Computed values

V6CrGe (Pm-3), neutral V-on-Cr antisite, 32-atom cell; PBEsol; density of states within about 0.4 eV of the Fermi level: 0.943 states/eV per atom